| Compound | Symmetry | System | Functional | Remark | Change in the relaxed work of separation per Cu atom (its segregation energy from the crystal to the new surface, negative if it embrittles) [eV] | Relative change in the relaxed work of separation (from the pure crystal's) [%] |
|---|---|---|---|---|---|---|
| Ir | Fm-3m | (111) cleavage with Cu replacing Ir atoms at the fracture plane, Γ_Cu = 3.91 nm⁻² (1 per 4 primitive 2D cells), cell charge q = 0, cleaved between atomic planes spaced by 2.22 Å | r2SCAN | this method missed its lab check | -0.18 | -2.2 |